Fe6PtPd [P4/mmm, tetragonal] was studied in DFT (PBEsol), where its length of lattice vector a equals 5.192 Å and its lattice constant c equals 3.674 Å.
CuSnO2 [P4mm] was studied in rev-vdW-DF2, where its length of lattice vector a equals 3.828 Å, its lattice constant c equals 4.370 Å, its mass density equals 5.557 g/cm^3, its mean distance to the closest neighbouring atom equals 2.025 Å and its mean interlayer d-spacing equals 4.370 Å.
Within PBE+D3(BJ), an I_Te center (site 1 of 4) in NbWSe2Te2 [P3m1, trigonal] (1 of 12 replaced) is found to have a length of lattice vector a of 3.437 Å, a lattice constant c of 26.21 Å, an average distance from the dopant site to its 3 nearest neighbors of 2.769 Å and a per-atom volume change ΔV/V0 of -0.198 %.
Sn substituting for Ge (6-fold site) in ZrGe3Si2N8 [Imm2] (1 in 6) was studied in DFT (PBE), where its length of lattice vector a equals 5.878 Å, its lattice parameter b equals 5.996 Å, its lattice constant c equals 8.384 Å, its average distance from the dopant site to its 6 nearest neighbors equals 2.142 Å and its per-atom volume change ΔV/V0 equals 2.609 %.
In experiments on MgO (Fm-3m), a = 4.213 Å (face-centred cubic). Within DFT-LDA, MgO [Fm-3m] is found to have a length of lattice vector a of 4.162 Å.
Within DFT (PBEsol), a sheet of HfZrSe4 is found to have a length of lattice vector a of 3.726 Å, a lattice parameter b of 6.455 Å, a mean distance to the closest neighbouring atom of 2.658 Å, a distance between the outermost atomic planes of 3.153 Å and an average bond length from Se to its 3 closest atoms of 2.665 Å.
Within PBE+D3(BJ), a Bi_Se center (site 3 of 3) in tungsten sulfoselenide [P3m1, trigonal] (doped with 16.7% bismuth) is found to have a length of lattice vector a of 3.218 Å, a lattice constant c of 19.06 Å, an average distance from the dopant site to its 3 nearest neighbors of 2.951 Å and a per-atom volume change ΔV/V0 of 2.204 %.
When HfSiO4 (I41/amd) is measured, a = 6.58, c = 5.98 Å (hafnon, zircon type, X-ray diffraction) and the density is 6.97 g/cm³ (hafnon, calculated from X-ray cell, synthetic). Within DFT (PBEsol), hafnon (hafnium silicate) is found to have a length of lattice vector a of 6.561 Å, a lattice constant c of 5.961 Å, a mass density of 7.003 g/cm^3, a mean distance to the closest neighbouring atom of 1.710 Å and a minimum distance between any two atoms of 1.632 Å.
Si4Ge3Sn [Pmm2, orthorhombic] was studied in DFT-LDA, where its length of lattice vector a equals 3.966 Å, its lattice parameter b equals 3.968 Å and its lattice constant c equals 11.24 Å.
Within DFT (PBEsol), MgZnSi2O6 [R3, rhombohedral] is found to have a length of lattice vector a of 4.750 Å and a lattice constant c of 13.70 Å.
A C_N center (site 1 of 8) in GeSi5N8 [Pm, monoclinic] (1 of 24 replaced) was studied in DFT-LDA, where its length of lattice vector a equals 7.695 Å, its lattice parameter b equals 2.923 Å, its lattice constant c equals 7.718 Å, its average distance from the dopant site to its 3 nearest neighbors equals 1.802 Å and its per-atom volume change ΔV/V0 equals 0.952 %.
Within DFT (PBE), Sb substituting for Cd in CdHgSTe [Pmm2] (1 in 8) is found to have a length of lattice vector a of 4.549 Å, a lattice parameter b of 4.459 Å, a lattice constant c of 6.255 Å, an average distance from the dopant site to its 4 nearest neighbors of 2.836 Å and a per-atom volume change ΔV/V0 of 1.158 %.
Measurements on Pd4S (P-421c) find a = 5.115, c = 5.59 Å (tetragonal, Pd4Se type) and a density of 10.27 g/cm³ (single crystal, 298 K). Within DFT (PBE), tetrapalladium sulfide [P-42_1c, tetragonal] is found to have a length of lattice vector a of 5.183 Å, a lattice constant c of 5.655 Å, a mass density of 10.01 g/cm^3, a mean distance to the closest neighbouring atom of 2.361 Å and a minimum distance between any two atoms of 2.361 Å.
Within DFT (PBEsol), In2AsSb [P3m1] is found to have a length of lattice vector a of 4.450 Å and a lattice constant c of 7.324 Å.
Within DFT-LDA, a N_O center (next to 1 Ta and 2 W) in TaWO4 [Cmmm, orthorhombic] (doped with 12.5% nitrogen) (remark: doubtful: the cells may differ in a second way, such as a distortion that only some of them made, so their differences needn't come from the stated change) is found to have a length of lattice vector a of 6.849 Å, a lattice parameter b of 6.930 Å, a lattice constant c of 2.858 Å, an average distance from the dopant site to its 3 nearest neighbors of 1.942 Å and a per-atom volume change ΔV/V0 of 1.193 %.
WMoS2Te2 [Pm, monoclinic] was studied in PBE+D3(BJ), where its length of lattice vector a equals 6.137 Å, its lattice parameter b equals 3.253 Å, its lattice constant c equals 12.99 Å and its cell angle beta (conventional cell) equals 100.7 degrees.
Within r2SCAN meta-GGA, Ga3AlP3Sb [Pmm2, orthorhombic] is found to have a length of lattice vector a of 3.977 Å, a lattice parameter b of 3.979 Å, a lattice constant c of 11.24 Å, a mass density of 4.209 g/cm^3, a mean distance to the closest neighbouring atom of 2.413 Å and an average bond length from Ga to its 4 closest atoms of 2.455 Å.
Within PBE+D3(BJ), TiPtSSe3 [P3m1, trigonal] is found to have a length of lattice vector a of 3.603 Å and a lattice constant c of 10.73 Å.
Within DFT (PBE), MgZnO2 [P3m1, trigonal] is found to have a length of lattice vector a of 3.296 Å and a lattice constant c of 10.43 Å.
A F_O center (6-fold site) in Sr2TiRuO6 [I4/m, tetragonal] (doped with 16.7% fluorine) was studied in DFT (PBEsol), where its length of lattice vector a equals 5.520 Å, its lattice constant c equals 7.974 Å, its average distance from the dopant site to its 2 nearest neighbors equals 2.138 Å and its per-atom volume change ΔV/V0 equals 2.540 %.
W substituting for Ta in α-Ta2C [P-3m1] (1 in 18) was studied in DFT (PBEsol), where its length of lattice vector a equals 3.091 Å, its lattice constant c equals 4.909 Å, its average distance from the dopant site to its 3 nearest neighbors equals 2.146 Å and its per-atom volume change ΔV/V0 equals -0.624 %.
A Ga_Al center in cerium dialuminide [Fd-3m, cubic] (1 of 16 replaced) was studied in DFT (PBEsol), where its length of lattice vector a equals 7.855 Å, its average distance from the dopant site to its 6 nearest neighbors equals 2.784 Å and its per-atom volume change ΔV/V0 equals -0.313 %.
An I_Se center (next to 3 Sn) in a sheet of TiSn2Se6 (1 of 18 replaced) was studied in DFT (PBEsol), where its length of lattice vector a equals 3.687 Å, its lattice parameter b equals 19.86 Å, its distance between the outermost atomic planes equals 3.638 Å, its average distance from the dopant site to its 3 nearest neighbors equals 3.115 Å and its change in the in-plane area per atom equals 1.627 %.
Within PBE+D3(BJ), Bi2Sb2S3Te3 [Cm, monoclinic] is found to have a length of lattice vector a of 20.00 Å, a lattice parameter b of 4.156 Å, a lattice constant c of 7.085 Å, a mass density of 6.537 g/cm^3, a mean distance to the closest neighbouring atom of 2.777 Å and a cell angle beta (conventional cell) of 100.3 degrees.